clean Si$_{0.5}$Ge$_{0.5}$(001)-(2×1), coherently strained to the Si lattice constant (−2.0%), reaction SiH3CH3(g) → SiH2CH3* + H* (dissociative adsorption; SiH2CH3 goes to the Si atom and H to the Ge atom) at the two atoms of one dimer (bare Si and bare Ge), A = 2.36 nm² per surface cell
functional: HSE06-D3(BJ)//r2SCAN+rVV10
remark: not checked against measurements; one random arrangement of the alloy
adsorption energy before reaction (negative if bound): -0.63 eV
reaction energy (from the separated reactants to the product): -2.04 eV

Si(100)-(2×1), with one OH and one H on each dimer, and every OH on the same side of the row, reaction O-H* + MoO2Cl2 → O-MoO2Cl* + HCl (first ligand exchange), 1.18 nm² cell
functional: HSE06-D3(BJ)//r2SCAN+rVV10 with a ωB97M-V cluster correction
remark: not checked against measurements
adsorption energy before reaction (negative if bound): -1.08 eV
reaction energy (from the separated reactants to the separated products): -0.41 eV
reaction energy (from the separated reactants to the adsorbed products, before desorption): -0.57 eV
desorption energy of the gaseous product: 0.16 eV

unpassivated β-Si$_{3}$N$_{4}$ (0001) surface, etch step NF3(g) → 3 F (each on 1 Si) + N (on 1 N), with the surface's Si-N parted (NF3 breaking its N-F bond), simulation cell of 1.50 nm²
functional: r2SCAN+rVV10
remark: not checked against measurements; the surface is metastable, as it has a lower form
adsorption energy before reaction (negative if bound): -0.66 eV
reaction energy (from the separated reactants to the product): -13.25 eV

α-cristobalite SiO$_{2}$(101) surface with 4.9 single silanol groups/nm², reaction O-H* + TiF4 → O-TiF3* + HF (first ligand exchange), in-plane supercell area of 1.63 nm²
functional: r2SCAN+rVV10
remark: not checked against measurements
adsorption energy before reaction (negative if bound): -1.09 eV
reaction energy (from the separated reactants to the separated products): -0.07 eV
reaction energy (from the separated reactants to the separated products, at the best site found): -0.18 eV
reaction energy (from the separated reactants to the adsorbed products, before desorption): -0.86 eV
desorption energy of the gaseous product: 0.80 eV

bare ($\bar{1}$11) surface of monoclinic ZrO$_{2}$, etch step HF(g) → F (on 1 Zr) + H (on 1 O) (HF splitting its H-F bond, starting over Zr and O), surface area of 1.33 nm² per cell
functional: ωB97M-V//r2SCAN+rVV10
remark: not checked against measurements
adsorption energy before reaction (negative if bound): -0.33 eV
reaction energy (from the separated reactants to the product): -2.13 eV

stepped (0001) surface of 4H-SiC (bilayer step height), all other surface sites capped by H, reaction N2(g) → N2* (addition to dangling bonds; one N atom bonds to each site) at an atom of a step's edge and the lower terrace's nearest (bare C and bare Si), A = 2.62 nm² per surface cell
functional: rev-vdW-DF2//r2SCAN+rVV10
remark: not checked against measurements; one of the step's bonds has already formed
adsorption energy before reaction (negative if bound): -0.70 eV

(111) surface of germanium with every outermost atom terminated by a single hydrogen atom, etch step (*Ge)2GeF2 + HF(g) → (*Ge)GeF3 + *GeH (HF breaking the Ge-Ge back bond; once the site has reacted with 1 HF), simulation cell of 1.25 nm²
functional: HSE06-D3(BJ)//r2SCAN+rVV10
remark: not checked against measurements
adsorption energy before reaction (negative if bound): -0.38 eV
reaction energy (from the separated reactants to the product): 0.05 eV

clean (0001) facet of α-Al$_{2}$O$_{3}$, etch step CCl4(g) → CCl3 (near the surface, with no covalent bond to it) + Cl (on 1 Al), where the CCl3 is held as a cation (CCl4 breaking its C-Cl bond), surface area of 1.37 nm² per cell
functional: r2SCAN+rVV10
remark: not checked against measurements
adsorption energy before reaction (negative if bound): -0.74 eV

fluorinated β-Ga$_{2}$O$_{3}$(010) with 11.6 F/nm², ligand transfer F* + HI → I* + HF, which hands I to a top Ga atom (originally bonded to 3 F and 2 O), surface area of 1.37 nm² per cell
functional: rev-vdW-DF2//r2SCAN+rVV10
remark: not checked against measurements; the surface is metastable, as it has a lower form
adsorption energy before reaction (negative if bound): -0.67 eV
reaction energy (from the separated reactants to the adsorbed products, before desorption): -1.20 eV
reaction energy (from the separated reactants to the separated products, in the surface's lowest form found): -0.75 eV

hydroxylated m-HfO$_{2}$(001) [7.6 bridging OH nm⁻²], etch step *Hf + *OH + HCl(g) → *Hf-Cl + H2O(g) (HCl turning OH into H2O), surface area of 1.06 nm² per cell
functional: rev-vdW-DF2//r2SCAN+rVV10
remark: not checked against measurements
adsorption energy before reaction (negative if bound): -0.34 eV
reaction energy (from the separated reactants to the separated products): 0.08 eV